DFT results

crystal; case; method; remark; result
amorphous GaZnO_x (Ga/Zn = 5/1); "Ga atom (neighbours O at 1.81, 1.86 and 1.87 Å; H at 1.65 Å; nearest metal Ga at 2.72 Å; 1.65 Å from the defect) at an O vacancy holding one H (charge 0; as H on metal; the missing O was bonded to 2 Ga and 1 Zn; nearest metals Ga at 1.8 Å, Zn at 2.0 Å, Ga at 2.2 Å, Ga at 2.6 Å and Ga at 2.8 Å)"; r2SCAN meta-GGA; "not checked against measurements; a learned potential made the glass; this method's Ga and In couplings were 30 to 70% too small in two measured radicals; the isotropic part lacks core polarization; this form is never the stable one in HSE06"; "Ga-69 isotropic HFCC 59.9 MHz; smallest-magnitude principal value of the ⁶⁹Ga hyperfine tensor 46.1 MHz; ⁶⁹Ga hyperfine tensor eigenvalue of second-largest magnitude 47.3 MHz; ⁶⁹Ga hyperfine principal value (largest in magnitude) 86.3 MHz"
amorphous InGaZnO₄ cooled from the melt at 270 K/ps; "Ga atom (neighbours O at 1.84, 1.85, 1.85 and 1.89 Å; nearest metal Ga at 3.06 Å; 4.18 Å from the defect) at an O vacancy (charge +1; the missing O was bonded to 1 In, 1 Ga and 2 Zn; nearest metals Ga at 1.8 Å, Zn at 2.1 Å, In at 2.3 Å, Zn at 2.7 Å and Ga at 3.5 Å)"; LAK on r2SCAN geometries; "not checked against measurements; a learned potential made the glass; it may ionize in a larger cell; the isotropic part lacks core polarization; this form is never the stable one in HSE06"; "Ga-69 isotropic HFCC 73.5 MHz; smallest-magnitude principal value of the ⁶⁹Ga hyperfine tensor 69.0 MHz; ⁶⁹Ga hyperfine tensor eigenvalue of second-largest magnitude 69.4 MHz; ⁶⁹Ga hyperfine principal value (largest in magnitude) 82.0 MHz"
amorphous GaZnO_x (Ga/Zn = 1/1); "Ga atom (neighbours O at 1.83, 1.83 and 1.92 Å; nearest metal Ga at 2.61 Å; 4.38 Å from the defect) with the most spin in its sphere at an O vacancy holding one H (charge 0; as H on metal; the missing O was bonded to 3 Ga; nearest metals Ga at 1.8 Å, Ga at 1.9 Å, Ga at 2.3 Å, Zn at 3.1 Å and Zn at 3.2 Å)"; LAK on r2SCAN geometries; "not checked against measurements; a learned potential made the glass; the isotropic part lacks core polarization; this form is never the stable one in HSE06"; "Ga-69 isotropic HFCC 1660 MHz; smallest-magnitude principal value of the ⁶⁹Ga hyperfine tensor 1588 MHz; ⁶⁹Ga hyperfine tensor eigenvalue of second-largest magnitude 1592 MHz; ⁶⁹Ga hyperfine principal value (largest in magnitude) 1799 MHz"
amorphous In-Ga oxide (In:Ga = 1:5); "Ga atom (neighbours O at 1.82, 1.89 and 1.91 Å; nearest metal Ga at 2.89 Å; 1.87 Å from the defect) with the most spin in its sphere at an O vacancy (charge +1; the missing O was bonded to 4 Ga; nearest metals Ga at 1.9 Å, Ga at 2.1 Å, Ga at 2.4 Å, Ga at 2.4 Å and Ga at 3.2 Å)"; LAK on r2SCAN geometries; "not checked against measurements; a learned potential made the glass; the isotropic part lacks core polarization; this form is never the stable one in HSE06"; "Ga-69 isotropic HFCC 2595 MHz; smallest-magnitude principal value of the ⁶⁹Ga hyperfine tensor 2517 MHz; ⁶⁹Ga hyperfine tensor eigenvalue of second-largest magnitude 2520 MHz; ⁶⁹Ga hyperfine principal value (largest in magnitude) 2747 MHz"
non-crystalline Ga₂O₃; "Ga atom (neighbours O at 1.93, 1.94, 1.98, 2.03 and 2.12 Å; nearest metal Ga at 2.99 Å; 4.5 Å from the defect) at an O vacancy (charge +1; the missing O was bonded to 3 Ga; nearest metals Ga at 1.7 Å, Ga at 1.9 Å, Ga at 2.1 Å, Ga at 3.0 Å and Ga at 3.5 Å)"; r2SCAN meta-GGA; "not checked against measurements; a learned potential made the glass; this method's Ga and In couplings were 30 to 70% too small in two measured radicals; the isotropic part lacks core polarization; this form is never the stable one in HSE06"; "Ga-69 isotropic HFCC 95.0 MHz; smallest-magnitude principal value of the ⁶⁹Ga hyperfine tensor 91.0 MHz; ⁶⁹Ga hyperfine tensor eigenvalue of second-largest magnitude 91.0 MHz; ⁶⁹Ga hyperfine principal value (largest in magnitude) 103 MHz"
amorphous GaZnO_x (Ga/Zn = 2/1); "metal with the most spin at an O vacancy holding one H (charge 0; with one electron trapped on metals)"; r2SCAN meta-GGA; "not checked against measurements; a learned potential made the glass; this method's Ga and In couplings were 30 to 70% too small in two measured radicals; the isotropic part lacks core polarization; such forms are almost never the stable ones; some sites may ionize in a larger cell"; "isotropic ⁶⁹Ga hyperfine coupling (mean over 13 sites where that is Ga) 2181 MHz; isotropic ⁶⁹Ga hyperfine coupling (lowest of 13 sites where that is Ga) 1029 MHz; isotropic ⁶⁹Ga hyperfine coupling (highest of 13 sites where that is Ga) 3691 MHz; scatter (1σ) of the isotropic ⁶⁹Ga hyperfine coupling (over 13 sites where that is Ga) 918 MHz"
amorphous In-Ga-Zn oxide (In:Ga:Zn = 1:2:1); "Ga atom (neighbours O at 1.87, 1.88, 1.89, 1.94 and 2.11 Å; nearest metal Ga at 2.92 Å; 3.05 Å from the defect) at interstitial H (charge 0; as H on metal; nearest metals Ga at 1.7 Å, Ga at 2.7 Å, In at 2.9 Å, Ga at 3.0 Å and Ga at 3.1 Å)"; HSE06 on r2SCAN geometries; "a learned potential made the glass; this method's Ga and In couplings were 30 to 70% too small in two measured radicals; the isotropic part lacks core polarization; this form is never the stable one in HSE06"; "Ga-69 isotropic HFCC -7.9 MHz; smallest-magnitude principal value of the ⁶⁹Ga hyperfine tensor -6.8 MHz; ⁶⁹Ga hyperfine tensor eigenvalue of second-largest magnitude -8.2 MHz; ⁶⁹Ga hyperfine principal value (largest in magnitude) -8.6 MHz"
amorphous oxide with a metal composition of In:Ga:Zn = 3:2:1; "Ga atom (neighbours O at 1.82, 1.87, 1.88 and 1.90 Å; nearest metal Zn at 2.99 Å; 2.31 Å from the defect) at an O vacancy (charge +1; the missing O was bonded to 2 In and 2 Ga; nearest metals In at 2.1 Å, Ga at 2.3 Å, In at 2.3 Å, Ga at 2.4 Å and In at 3.0 Å)"; r2SCAN meta-GGA; "not checked against measurements; a learned potential made the glass; it may ionize in a larger cell; this method's Ga and In couplings were 30 to 70% too small in two measured radicals; the isotropic part lacks core polarization; this form is never the stable one in HSE06"; "Ga-69 isotropic HFCC 107 MHz; smallest-magnitude principal value of the ⁶⁹Ga hyperfine tensor 104 MHz; ⁶⁹Ga hyperfine tensor eigenvalue of second-largest magnitude 105 MHz; ⁶⁹Ga hyperfine principal value (largest in magnitude) 114 MHz"
amorphous InGaO_x (In/Ga = 2/1); "Ga atom (neighbours O at 1.83, 1.84 and 1.86 Å; nearest metal Ga at 3.20 Å; 1.77 Å from the defect) with the most spin in its sphere at an O vacancy (charge +1; the missing O was bonded to 1 In and 2 Ga; nearest metals Ga at 1.8 Å, Ga at 2.1 Å, In at 2.3 Å, In at 3.1 Å and In at 3.5 Å)"; r2SCAN meta-GGA; "not checked against measurements; a learned potential made the glass; it may ionize in a larger cell; this method's Ga and In couplings were 30 to 70% too small in two measured radicals; the isotropic part lacks core polarization; this form is never the stable one in HSE06"; "Ga-69 isotropic HFCC 1500 MHz; smallest-magnitude principal value of the ⁶⁹Ga hyperfine tensor 1441 MHz; ⁶⁹Ga hyperfine tensor eigenvalue of second-largest magnitude 1445 MHz; ⁶⁹Ga hyperfine principal value (largest in magnitude) 1613 MHz"
amorphous In-Ga-Zn oxide (In:Ga:Zn = 1:3:6); "Ga atom (neighbours O at 1.89, 1.90, 1.92 and 1.92 Å; nearest metal Zn at 2.88 Å; 1.65 Å from the defect) at an O vacancy (charge +1; the missing O was bonded to 1 In, 2 Ga and 1 Zn; nearest metals Ga at 1.7 Å, Zn at 1.9 Å, In at 2.5 Å, Ga at 2.7 Å and Ga at 3.0 Å)"; HSE06 on r2SCAN geometries; "not checked against measurements; a learned potential made the glass; it may ionize in a larger cell; this method's Ga and In couplings were 30 to 70% too small in two measured radicals; the isotropic part lacks core polarization; this form is never the stable one in HSE06"; "Ga-69 isotropic HFCC 481 MHz; smallest-magnitude principal value of the ⁶⁹Ga hyperfine tensor 464 MHz; ⁶⁹Ga hyperfine tensor eigenvalue of second-largest magnitude 466 MHz; ⁶⁹Ga hyperfine principal value (largest in magnitude) 513 MHz"
amorphous oxide with a metal composition of In:Ga:Zn = 2:3:1; "Ga atom (neighbours O at 1.81, 1.86, 1.86 and 1.88 Å; nearest metal In at 3.02 Å; 4.84 Å from the defect) at an O vacancy holding two H (charge +1; as H2; the missing O was bonded to 1 In, 2 Ga and 1 Zn; nearest metals Ga at 2.1 Å, Ga at 2.3 Å, In at 2.4 Å, Zn at 2.8 Å and Ga at 3.4 Å)"; LAK on r2SCAN geometries; "not checked against measurements; a learned potential made the glass; the isotropic part lacks core polarization; this form is never the stable one in HSE06"; "Ga-69 isotropic HFCC 89.0 MHz; smallest-magnitude principal value of the ⁶⁹Ga hyperfine tensor 85.0 MHz; ⁶⁹Ga hyperfine tensor eigenvalue of second-largest magnitude 85.0 MHz; ⁶⁹Ga hyperfine principal value (largest in magnitude) 98.0 MHz"
amorphous In-Ga-Zn oxide (In:Ga:Zn = 3:1:2); "Ga atom (neighbours O at 1.83, 1.85 and 1.86 Å; nearest metal Ga at 3.10 Å; 1.73 Å from the defect) with the most spin in its sphere at an O vacancy (charge +1; the missing O was bonded to 2 In and 1 Ga; nearest metals Ga at 1.7 Å, In at 2.1 Å, In at 2.4 Å, Ga at 3.4 Å and Zn at 3.5 Å)"; HSE06 on r2SCAN geometries; "not checked against measurements; a learned potential made the glass; this method's Ga and In couplings were 30 to 70% too small in two measured radicals; the isotropic part lacks core polarization; this form is never the stable one in HSE06"; "Ga-69 isotropic HFCC 1746 MHz; smallest-magnitude principal value of the ⁶⁹Ga hyperfine tensor 1683 MHz; ⁶⁹Ga hyperfine tensor eigenvalue of second-largest magnitude 1685 MHz; ⁶⁹Ga hyperfine principal value (largest in magnitude) 1869 MHz"